{"formula": "MgZn2O3", "sg": "I4/mmm", "case": "biaxially strained by +1.6% in the (001) plane", "xc": "DFT-r2SCAN", "E_strain [meV atom⁻¹]": 3.786, "average of the two in-plane principal stresses (tension taken as positive) [GPa]": 3.838}
{"formula": "B5P2As2Sb", "sg": "R3m", "xc": "DFT-r2SCAN", "lowest optical-branch frequency at the BZ center (negative for an imaginary mode) [1/cm]": 90.38, "average lattice thermal conductivity at 300 K [W/(m·K)]": 191.6, "phonon thermal conductivity κph in the plane normal to c at 300 K [W/(m·K)]": 249.8, "average κL at 300 K (isotopically pure) [W/(m·K)]": 218.7}
{"formula": "Ba2CuO4", "sg": "I4/mmm", "case": "lattice fixed to that of Ba2AgO4", "xc": "DFT-r2SCAN", "D(E) averaged from about 0.2 eV below to about 0.2 eV above EF [states/eV per atom]": 0.685}
{"formula": "RbAu3Si", "sg": "R3m", "case": "biaxially strained by +1.5% in the (11-20) plane", "xc": "HISS", "theoretical bandgap [eV]": 0.2}